According to SG4, Cu2ZnIn2SeS4 in Cm (remark: doubtful: it includes the strain energy of another functional's geometry) has an E$_{mix}$ (ref. Cu$_{2}$ZnIn$_{2}$Se$_{5}$ and Cu$_{2}$ZnIn$_{2}$S$_{5}$, both Cm) of 5.657 meV atom⁻¹. According to r2SCAN0, Cu2ZnIn2Se2S3 in Cm (remark: doubtful: it includes the strain energy of another functional's geometry) has an E$_{mix}$ (ref. Cu$_{2}$ZnIn$_{2}$Se$_{5}$ and Cu$_{2}$ZnIn$_{2}$S$_{5}$, both Cm) of 7.407 meV atom⁻¹.